Simulation summary

elementary step cyclo[CH(SiCl3)CHCHCHCH]* → cyclo[CH(SiCl2)CHCHCHCH]* + Cl* over Si-terminated IrSi(011) (lattice parameters b < a < c) by harmonic transition-state theory on rev-vdW-DF2 (remark: this method missed its lab check on barriers; the barrier may be too low, as DFT didn't follow the whole path) → log10(k1/s⁻¹), forward step, T = 200 °C -2.7, log10(k1/s⁻¹), forward step, T = 300 °C 0.1, log10(k1/s⁻¹), forward step, T = 400 °C 2.0, log10(k_rev/s⁻¹) at 300 °C, per site at unit coverages -14.6, log10 γ at 300 °C, γ = reaction probability per gas-surface collision -3.8
polar orthorhombic (Pca21) ZrO2 with In on 6.25% of the cation sites and Ta on 6.25% of the cation sites, stress-free, one quasi-random Zr28In2Ta2O64 cell by r²SCAN+rVV10 (remark: not checked against measurements) → ⟨ε∞⟩ 5.07